| Compound | Case | Method | Remark | ¹⁷O QCC (C_Q) [MHz] | Quadrupolar asymmetry |
|---|---|---|---|---|---|
| amorphous InGaZnO4 (cooled at 270 K/ps) | O atom (bonded to 3 In and 1 Zn; to 3 In and 2 Zn without the defect; 3.80 Å from the defect) at interstitial H (charge -1; as H on metal; nearest metals Ga at 1.8 Å, Zn at 1.8 Å, Zn at 2.0 Å, Ga at 2.7 Å and In at 3.5 Å) | r2SCAN meta-GGA | such values missed their lab check; a learned potential made the glass; usually not the lowest form at this charge | 2.71 | 0.62 |